Simulation summary

Formula; System; Functional; Remark; Result
CH2C(C)O adsorbed on Ru(10-11); -; RPBE//rev-vdW-DF2; the same calculation in rev-vdW-DF2 missed its lab check; reaction energy to form it from the gases CH4, H2O and H2 4.03 eV
O_i defect in amorphous In-Zn oxide, cation ratio In:Zn = 1:3; at a site where it rests at charge 0 as a peroxide ion, with O bonded to Zn at 1.98 Å, In at 2.13 Å, and O bonded to Zn at 1.95 Å, Zn at 2.16 Å, Zn at 2.19 Å, Fermi level at the conduction band minimum, against ½O2; HSE06 (relaxed in HSE06); "a learned potential made the glass; not checked against measurements, and a related check on crystals missed; one site in one model"; "formation energy of the defect in the 0 charge state 0.91 eV; formation energy of the defect in the -1 charge state 0.26 eV; formation energy of the defect in the -2 charge state -0.65 eV"